{"compound": "FeKLu2Se6", "space_group": "R-3, #148", "method": "SOGGA", "mean density of states in a window of roughly ±0.2 eV centred on EF [states/eV per atom]": 0.673, "spin polarisation of the electronic states near the Fermi level [%]": -26.76, "largest single-site spin moment (m_max) [μ_B]": 2.475}
{"compound": "Ag2MgSe4Zr", "space_group": "I-42m, #121", "method": "GGA-PBEsol", "remark": "without LO-TO splitting", "highest-frequency Γ mode without LO–TO splitting [cm^-1]": 263}
{"compound": "Br4CaCs2I2Sr", "space_group": "I4/mmm, #139", "system": "lattice fixed to that of Cs2SrMnI2Br4", "method": "r²SCAN", "remark": "without LO-TO splitting", "highest-frequency Γ mode without LO–TO splitting [cm^-1]": 246}
{"compound": "B2 RuAl", "space_group": "Pm-3m", "system": "-0.75% biaxial strain in the (110) plane", "method": "vdW-DF3-opt2", "remark": "without LO-TO splitting", "highest-frequency Γ mode without LO–TO splitting [cm^-1]": 330}
{"compound": "half-Heusler CoNbSb", "space_group": "F-43m", "system": "on the lattice of CoZnSb", "method": "HSE", "spin polarisation of the electronic states near the Fermi level [%]": 97.40, "largest single-site spin moment (m_max) [μ_B]": 0.873}
{"compound": "N2NbZr", "space_group": "P4/mmm, #123", "method": "PET-MAD-S 1.6 (machine-learned potential)", "remark": "doubtful: the cell and its end members may not have kept one structure", "formation energy referenced to the Fm-3m phases of ZrN and NbN [meV per atom]": 33.48}
{"compound": "Ta2AlCo5", "space_group": "C222", "system": "+2.4% uniaxial strain along [100], other dimensions held", "method": "EAM (force field)", "remark": "without LO-TO splitting", "highest-frequency Γ mode without LO–TO splitting [cm^-1]": 329}
{"compound": "As4B4GaSb", "space_group": "Imm2, #44", "system": "lattice fixed to that of GaB4P4Sb", "method": "HISS", "calculated bandgap [eV]": 0.70}